Computed values

- amorphous InGaZnO4, O atom (neighbours Ga at 1.85 Å (which has 4 O), Ga at 1.92 Å (5 O), Zn at 1.93 Å (4 O)), defect-free, quenched sample 4, 1 eV broadening, energy scale calibrated to ZnO's measured peak: r2SCAN with half a core hole (remark: not checked against measurements; a learned potential made the glass) peak cross-section of the O K-edge absorption (1st of 3 peaks) 1.19 Mb, peak cross-section of the O K-edge absorption (2nd of 3 peaks) 0.97 Mb, peak cross-section of the O K-edge absorption (3rd of 3 peaks) 0.89 Mb
- amorphous SiO2 after drying, with 1.4 free OH/nm² and exposed, strained Si centers, Si atom (bonded to O and 3 C) of intact adsorbed SiMe3(OMe), 0.69 nm⁻² coverage: PBEsol ΔSCF on r2SCAN+rVV10 geometries (remark: its lab check passed, but had no case like this; one small patch, and a learned potential made the glass; the surface is metastable, as it has a lower form) core-level Si 2p3/2 binding energy (from the vacuum level of the adsorbate-free surface, calibrated to one measured line) 107.75 eV, core-level Si 2p3/2 binding-energy shift (relative to the substrate's own line) -0.82 eV